DFT results

Formula, Symmetry, System, Functional, Remark, Result
α-cristobalite SiO2(101) with a single-silanol density of 4.9 nm⁻², -, "reaction O-Ta(NMe2)4* + NH2 → O-Ta(NMe2)3(NMeCH2)* + NH3 (hydrogen abstraction by a radical; following O-H* + Ta(NMe2)5 → O-Ta(NMe2)4* + HNMe2; the grafted Ta is bonded to one O of the surface), lateral cell size 1.63 nm²", rev-vdW-DF2//r2SCAN+rVV10, not checked against measurements; no other adsorption site was searched, energy of adsorption of the unreacted species (exothermic taken as negative) -0.23 eV
regular Si-O bond near the a-Hf0.5Zr0.5O2/a-SiO2 interface, -, "1.5 Å into the amorphous SiO2 from interface 1, total charge 0, reaction: Si-O + H2 → Si-H + H-O", RPBE, one path at one site in one model; not checked against measurements, "E_IS relative to neutral site + H2(g) 0.89 eV; transition-state energy, E_TS, with the bare neutral site and H2 in the gas phase as the energy zero 1.40 eV; ΔE_FS vs. neutral site + H2(g) 0.86 eV"
H-terminated Ge(111) (one H per surface Ge atom), -, "etch step (*Ge)2Ge(OH)2 + H2O(g) + H2O(g) → (*Ge)Ge(OH)3 + *GeH + H2O(g) (H2O breaking the Ge-Ge back bond, with a second H2O as the proton's relay; once the site has reacted with 1 H2O), 1.25 nm² slab model", r2SCAN+rVV10, "its k-points omit Γ, so the gap may be too wide", vacuum-referenced energy of the slab's lowest unoccupied state after reaction and desorption of any volatile product -3.30 eV
third transition state in the aqueous cleavage of the Si-O bond of SiF3-OHf(OH)3 (a cluster model of a silicate of Hf) by H3PO4, -, "3 further explicit waters, etchant at 1 mol/L, associative path; at this point: Si-O breaks", ωB97M-V/SMD//B3LYP-D4, -, Si(central)–O(leaving) Wiberg index 0.12; partial charge on the central Si from IAO population analysis 2.10 e; net atomic charge of the leaving O from IAO population analysis -0.81 e
amorphous ternary oxide containing indium and zinc in a mole ratio of 1 to 5, -, "O atom (bonded to 4 Zn; 2.96 Å from the defect) at interstitial H (charge -1; as a hydroxyl; nearest metals Zn at 2.4 Å, Zn at 2.4 Å, Zn at 2.5 Å, Zn at 2.6 Å and Zn at 2.6 Å)", LAK on r2SCAN geometries, "such values missed their lab check; a learned potential made the glass; it may ionize in a larger cell; metals trap two of the electrons, and in HSE06 such forms are almost never as stable as charge +1; includes a lasting rearrangement of the glass", oxygen-17 quadrupolar coupling C_Q -2.08 MHz
an antiparallel bilayer of CdCl2 on GaSe in AbbA CbA stacking, -, "sites lettered from the bottom, anions in capitals, strained to a common lattice", HSE06-D3(BJ) on r2SCAN+rVV10 geometries, "not checked against measurements; sensitive to the layer spacing, which this method didn't relax", energy with respect to the AbbA BaC stacking configuration -1.85 meV per unit cell
HCOO adsorbed on Mo(321) precovered with 3.0 (CH3)3CN per nm², -, 1.67 nm² cell, optB88-vdW//rev-vdW-DF2, "the same calculation in rev-vdW-DF2 missed its lab check on clean surfaces; the layer rearranges into a higher form than its reference, and a lower one may exist; the layer has a lower arrangement that the search missed; the search may have missed a lower arrangement of the layer", "formation energy referenced to gas-phase H2O, CH4 and H2 -0.52 eV"
amorphous In-Ga-Zn oxide (In:Ga:Zn = 1:4:1), -, "O atom (bonded to 2 In and 2 Ga; 3.06 Å from the defect) at an O vacancy holding one H (charge +1; as H on metal; the missing O was bonded to 2 Ga and 1 Zn; nearest metals Ga at 1.9 Å, Ga at 1.9 Å, Zn at 2.3 Å, Zn at 3.6 Å and Zn at 3.7 Å)", DFT (r2SCAN), such values missed their lab check; a learned potential made the glass, oxygen-17 quadrupolar coupling C_Q 4.93 MHz; electric field gradient asymmetry parameter 0.84
second transition state in the aqueous cleavage of the Si-O bond of Si(OSiH3)2(OH)-OH (a cluster model of SiO2) by F⁻ with NH4⁺, -, "3 further explicit waters, etchant at 1 mol/L, its parts already together, associative path; at this point: 2 H transfers", ωB97M-V/SMD//B3LYP-D4, -, Si(central)–O(leaving) Wiberg index 0.72; partial charge on the central Si from IAO population analysis 1.91 e; net atomic charge of the leaving O from IAO population analysis -0.92 e
adsorbate-free Al(111), -, "C atom (in C8H13Pt; bonded to H, 2 C and Pt; one of 4 alike) of the adsorbed product of the step Pt(MeCp)Me3 → Pt(MeCp)Me2* + Me*, surface coverage 0.91 nm⁻²", PBEsol ΔSCF on r2SCAN+rVV10 geometries, not checked against measurements; the product may have lower forms, "core-level C 1s binding-energy shift (relative to C bonded to H, 2 C and Pt in gaseous Pt(MeCp)Me3, C-C 1.43 Å, C-Pt 2.33 Å, after adding the adsorbate-free surface's work function) -1.44 eV"
NbAl3, "I4/mmm, #139", "vacancy-mediated manganese diffusion, replacing aluminum, with an aluminum-site vacancy as its partner", PBEsol on r2SCAN geometries, not checked against measurements, "vacancy–solute binding energy, positive for attraction -0.07 eV"
reaction Rh(acac)(cod)* → Rh(cod)* + acac* on Rh(211) precovered with 11.2 B per nm², -, "1.78 nm² cell, acac: acetylacetonate, cod: 1,5-cyclooctadiene", harmonic transition-state theory on optB88-vdW//rev-vdW-DF2, "the same calculation in rev-vdW-DF2 missed its lab check on clean surfaces' barriers; may be too fast, as any rise to the separated fragments isn't counted", log10 of the reactive sticking probability at 300 °C 0.0
amorphous ternary oxide containing gallium and zinc in a mole ratio of 2 to 1, -, "Ga atom (bonded to 4 O; 3.30 Å from the defect) at an O vacancy (charge +2; the missing O was bonded to 2 Ga and 1 Zn; nearest metals Zn at 1.7 Å, Ga at 2.2 Å, Ga at 2.6 Å, Ga at 3.1 Å and Zn at 3.1 Å)", DFT (r2SCAN), such values missed their lab check; a learned potential made the glass; includes a lasting rearrangement of the glass, C_Q(⁷¹Ga) 19.2 MHz; electric field gradient asymmetry parameter 0.60
the reaction SiBrCl* → SiCl* + Br* on Sc/Si-terminated ScSi(010) (axes c < a < b), -, -, harmonic transition-state theory on RPBE//rev-vdW-DF2, the saddle is mainly another motion than the bond's breaking, decadic logarithm of the forward rate coefficient in s⁻¹ at 200 °C 12.2; decadic logarithm of the forward rate coefficient in s⁻¹ at 300 °C 12.2; decadic logarithm of the forward rate coefficient in s⁻¹ at 400 °C 12.2
monoclinic HfO2, "P21/c, #14", "pair made of titanium replacing hafnium and a lithium interstitial, net magnetization 0 μB (q = +1), 1 μB (q = 0)", HISS, such values missed their lab check, "Franck–Condon shift d_FC in charge state +1, from the geometry of charge state 0 1.12 eV; S_HR in charge state +1, from the geometry of charge state 0 26; effective vibrational energy ħΩ of the charge +1 state along the +1/0 configuration coordinate 37 meV; Franck–Condon shift d_FC in charge state 0, from the geometry of charge state +1 1.25 eV; S_HR in charge state 0, from the geometry of charge state +1 31; effective vibrational energy ħΩ of the charge 0 state along the +1/0 configuration coordinate 36 meV"
one Pd atom filling a single Co vacancy 0.7 Å beneath the Si-terminated (111) facet of CoSi2, -, -, rev-vdW-DF2, -, Pd height above the topmost atoms of the clean surface -0.41 Å; off-center displacement of Pd 0.28 Å; Pd–Si nearest-neighbour distance 2.44 Å; Bader charge of the palladium atom -1.06 e; largest atomic displacement in the host lattice 0.24 Å